Q: What does r2SCAN meta-GGA give for V4CoNi3Cu4 (Pm, #6)?
A: The magnetization M is 0.00 μB per atom.

Q: What does r2SCAN meta-GGA give for Mn2AuTe6 (Pbca, #61)?
A: The magnetization M is 0.00 μB per atom.

Task: estimate the r2SCAN+rVV10 result for TaMoAs (P4/nmm, #129).
Answer: magnetization M 0.00 μB per atom

Task: estimate the r2SCAN meta-GGA result for Zr6PtSb2 (P-62m, #189).
Answer: magnetization M 0.00 μB per atom

Task: estimate the r2SCAN meta-GGA result for K2Zr3N4Te (P4/nmm).
Answer: magnetization M 0.00 μB per atom

Q: What does r2SCAN+rVV10 give for Bi6WO12 (R-3, #148)?
A: The magnetization M is 0.00 μB per atom.

Q: What does r2SCAN+rVV10 give for NaW3Si6 (P4/mmm, #123)?
A: The magnetization M is 0.00 μB per atom.

Q: What does r2SCAN meta-GGA give for CaLaSnSbO7 (Imma, #74)?
A: The magnetization M is 0.00 μB per atom.

Q: What does r2SCAN meta-GGA give for LiNi8Ga3O16 (C2, #5) (remark: the magnetic order is undecided)?
A: The magnetization M is 0.36 μB per atom.

Q: What does r2SCAN meta-GGA give for Al2S3 (R-3c, #167)?
A: The magnetization M is 0.00 μB per atom.

Task: estimate the r2SCAN meta-GGA result for TiNi7Hg3 (P-3, #147) (remark: the magnetic order is undecided).
Answer: magnetization M 0.24 μB per atom

Q: What does r2SCAN meta-GGA give for Ta2NiAs (P2_1/m, #11)?
A: The magnetization M is 0.00 μB per atom.